Calculated properties

crystal & symmetry & system & theory & remark & result \\
\hline
CuAgF$_6$ & R-3 & substitutional zinc impurity at the copper site (ZnCu), site fraction 1/4 & SCAN+rVV10 & doubtful: the moment doesn't fit the electron count, so bands are partly filled on this k-mesh & net spin magnetization integrated over the cell 2.074 μ_B; maximum spin magnetic moment on a single atom 0.524 μ_B \\
AlGa$_2$In$_4$P$_7$ & R3m & neutral phosphorus vacancy (VP) (site 3 of 7), pure-element reservoirs, 42-atom supercell & DFT (PBEsol) & doubtful & formation energy 2.26 eV \\
TiSi$_2$ & P3$_2$12 & substitutional silver impurity at the silicon site (AgSi), site fraction 1/18 & DFT (PBEsol) & - & ΔE$_{sub}$ 2.56 eV \\
anti-Th3P4-type Y$_4$Sb$_3$ & - & substitutional indium impurity at the antimony site (InSb), site fraction 1/12 & OFR2 & - & D(E) averaged from about 0.4 eV below to about 0.4 eV above E$_F$ 0.887 states/eV per atom \\